Task: estimate the r2SCAN+D3(BJ) result for ordered AlP0.5Sb0.5 (11-20) (R3m) (18.5 Å film).
Answer: ionization energy 4.92 eV

Task: estimate the LDA result for the (11-20) surface of In3NPAs (P3m1) (7.9 Å film).
Answer: ionization energy 5.30 eV